{"formula": "(1 1 0) half-Heusler BiNiSc surface", "sg": "No. 216", "case": "thickness t = 8.7 Å", "xc": "HSE06 hybrid DFT", "electron affinity [eV]": 3.4}
{"formula": "(10-11) BaBi2O6 surface", "sg": "No. 162", "case": "thickness t = 14.8 Å", "xc": "r2SCAN meta-GGA", "electron affinity [eV]": 5.4}
{"formula": "SeTe3W2", "sg": "No. 26", "case": "two-dimensional crystal, layer count 2", "xc": "HSE12s", "remark": "doubtful", "electron affinity [eV]": 3.4}
{"formula": "(1 0 0) HgS surface", "sg": "No. 31", "case": "thickness t = 9.6 Å", "xc": "GGA-PBEsol", "electron affinity [eV]": 5.0}
{"formula": "(1 1 0) As2In3Sb surface", "sg": "No. 36", "case": "thickness t = 8.6 Å", "xc": "r2SCAN meta-GGA", "electron affinity [eV]": 3.8}
{"formula": "(1 0 0) Hg2MgSe5Zn2 surface", "sg": "No. 119", "case": "thickness t = 8.3 Å", "xc": "HISS", "electron affinity [eV]": 4.1}
{"formula": "(0 1 0) MgPb4Se5 surface", "sg": "No. 12", "case": "thickness t = 8.4 Å", "xc": "GGA-PBEsol", "electron affinity [eV]": 3.7}
{"formula": "(1 0 0) CdFrP surface", "sg": "No. 129", "case": "thickness t = 15.7 Å", "xc": "HSE06 hybrid DFT", "electron affinity [eV]": 2.5}